Calculated properties

compound	case	theory	remark	Ga Bader charge [e]	sum of the Bader charges of the ligands [e]	Δz of the Ga atom (positive outward) [Å]	shortest bond distance from the Ga atom to the surface [Å]	number of bonds still linking the Ga atom to the surface
surface-fluorinated β-Ga₂O₃(010), 11.6 F nm⁻²	top Ga atom (originally bonded to 3 F and 2 O) carrying 3 HCOO (the surface has 3 F fewer), A = 1.37 nm² per surface cell	r2SCAN+rVV10	a state may be metastable; the surface is metastable, as it has a lower form	2.10	-1.95	0.18	1.88	3
GaF3(01-12) at its sixfold site	top Ga atom (originally bonded to 6 F) carrying 2 hfac (the surface has 2 F fewer), 2.01 nm² cell	r2SCAN+rVV10	a state may be metastable	2.21	-1.28	-0.15	1.85	4